| compound | symmetry | system | theory | remark | result |
|---|---|---|---|---|---|
| cubic TaNb6In | Pm-3, cubic | - | DFT-PBEsol | without LO-TO splitting | top optical phonon 260 cm-1 |
| tetragonal MgPtIn | I4mm, tetragonal | - | DFT (LDA) | - | density of states within about 0.2 eV of the Fermi level 0.292 states/eV per atom; mean Fermi velocity 8.932 10⁵ m/s |
| cubic Mo3P (trimolybdenum phosphide) | Pm-3n, cubic | - | PET-MAD-S 1.6 (machine-learned potential) | - | shear modulus (Hill average) 89.04 GPa; Young's modulus (Hill average) 236.5 GPa; elastic constant C11 425.1 GPa; elastic constant C12 130.7 GPa; elastic constant C44 62.81 GPa; Poisson's ratio (Hill average) 0.328 |
| Rb2TlSbO4 | Imm2 | - | DFT-r2SCAN | - | density 5.232 g/cm³; mean distance to the nearest neighbour 2.155 Å; lattice constant a 6.209 Å; lattice constant b 8.709 Å; lattice constant c 6.586 Å; mean distance from the Sb site to its 4 nearest neighbours 1.883 Å |
| trigonal Al3As2Sb | P3m1, trigonal | - | DFT-r2SCAN | - | volume 25.0 Å³/atom |
| hexagonal Y3CoAl3Si2 | P-62m, hexagonal | - | r2SCAN+rVV10 | - | density of states within about 0.2 eV of the Fermi level 0.261 states/eV per atom |
| LaSc2Ga3 | P4/mmm | -0.8% biaxial strain in the (001) plane | HISS | - | density of states within about 0.2 eV of the Fermi level 0.350 states/eV per atom; energy relative to the unstrained cell 0.975 meV/atom; mean in-plane stress, positive in tension -0.930 GPa |
| tetragonal CaZr2Ni2 | I4/mmm, tetragonal | at the lattice parameters of CaZr2Ir2 | DFT-r2SCAN | - | mean distance to the nearest neighbour 2.816 Å; mean distance from the Ni site to its 5 nearest neighbours 2.667 Å |
| orthorhombic WReSSe3 | Pmn21, orthorhombic | - | DFT-HSE06 | doubtful: it includes the strain energy of another functional's geometry | energy of formation -0.45 eV/atom |
| hexagonal ScAl2N3 | P-6m2, hexagonal | [1-100] axis strained uniaxially by +0.75% | DFT-HSE06 | - | volume 11.0 Å³/atom |
| orthorhombic Zn3TeS2 | I212121, orthorhombic | - | DFT-HSE06 | - | lowest optical phonon at the zone centre (negative if imaginary) 52.19 cm⁻¹ |
| trigonal TiV2SiC4 | P3m1, trigonal | at the lattice parameters of TiMo2SiC4 | DFT-r2SCAN | - | lowest optical phonon at the zone centre (negative if imaginary) 127.8 cm⁻¹ |
| orthorhombic CoPt3O6 | Cmmm, orthorhombic | - | DFT-r2SCAN | not the ground state | largest spin moment on one atom 2.667 μB |
| tetragonal Hg2SnSiP4 | I-4, tetragonal | - | DFT-HSE06 | - | volume 23.2 Å³/atom |
| CaNiPN | P4/nmm | - | OFR2 | - | computed band gap 0.00 eV |
| TaMo2VSi4 | Pmm2 | - | PET-MAD-S 1.6 (machine-learned potential) | doubtful: it relaxed to a cell whose proportions differ from the given one's by over 8% | volume 14.4 Å³/atom |